monoclinic Pd4AuSn (C2/m, no. 12)
functional: DFT (PBEsol)
D(E) averaged from about 0.2 eV below to about 0.2 eV above EF: 0.425 states/eV per atom

tetragonal PbCdHg2Se4 (I-42m, no. 121)
functional: DFT (LDA)
effective mass of electrons: 0.21 m₀

Cs3Cl2Br (P-3m1)
functional: DFT (r2SCAN)
calculated width of the largest electronic gap close to EF: 5.095 eV
calculated energy gap between occupied and unoccupied states: 5.095 eV

orthorhombic Sc3NiZn2 (Cmmm, no. 65)
functional: PET-OMat-S (machine-learned potential)
remark: without LO-TO splitting
top zone-centre optical mode: 240 cm^-1

tetragonal barium zirconate (I4/mcm, no. 140), Pt at the Zr position (PtZr), 1 out of 8
functional: DFT (PBEsol)
energy of substitution: 8.57 eV

rhombohedral Y2BiTe (R-3m, no. 166)
functional: hybrid DFT (HSE06)
D(E) averaged from about 0.2 eV below to about 0.2 eV above EF: 0.363 states/eV per atom
average vF: 7.342 10⁵ m/s

rhombohedral TiNbMo4Ru2 (R-3m, no. 166)
functional: DFT (PBEsol)
remark: without LO-TO splitting
top zone-centre optical mode: 264 cm^-1

cubic CoV(110) (Pm-3m, no. 221), thickness t = 6.1 Å
functional: MEAM (force field)
surface energy per unit area: 2.35 J/m2

thortveitite-type scandium pyrogermanate, W at the Sc position (WSc), 1 out of 8
functional: MS0
net magnetic moment of the simulation cell (spin only): 3 Bohr magnetons
maximum site-projected spin moment: 2.225 Bohr magnetons

monoclinic ZrTi2SnSe8 (C2/m, no. 12)
functional: DFT (r2SCAN)
D(E) averaged from about 0.4 eV below to about 0.4 eV above EF: 0.202 states/eV per atom

Fe3CoPtNi5 (Pm)
functional: MACE-MPA-0 (machine-learned potential)
VRH shear modulus G: 90.68 GPa
E_VRH: 236.5 GPa
highest zone-center phonon frequency of the computed cell: 254.9 cm^-1
excess enthalpy over a mechanical mixture of P2/m Fe3Pt2Ni5 and P2/m Fe3Co2Ni5: 7.700 meV per atom
isotropic Poisson ratio (VRH): 0.304
aggregate compressional wave velocity VP: 5.666 km/s

monoclinic HfGe2SiO8 (Pm, no. 6)
functional: r2SCAN+D3(BJ)
calculated width of the largest electronic gap close to EF: 2.550 eV
calculated energy gap between occupied and unoccupied states: 2.550 eV

tetragonal TiAu2Sn (P4/mmm, no. 123), neutral Au monovacancy (VAu), 32-site supercell
functional: r2SCAN+D3(BJ)+SOC
D(E) averaged from about 0.4 eV below to about 0.4 eV above EF: 0.674 states/eV per atom

monoclinic In3NAsSb (Cm, no. 8)
functional: PET-OMat-S (machine-learned potential)
formation energy per atom: 0.03 eV atom⁻¹

tetragonal NbCo4Al5 (P4/mmm, no. 123)
functional: MACE-MPA-0 (machine-learned potential)
average volume per atom: 12.6 Å3/atom

monoclinic ScCoTiSi2 (C2/m, no. 12), neutral antisite Sc on the Ti sublattice (ScTi), 30-site supercell
functional: AM05
D(E) averaged from about 0.4 eV below to about 0.4 eV above EF: 0.667 states/eV per atom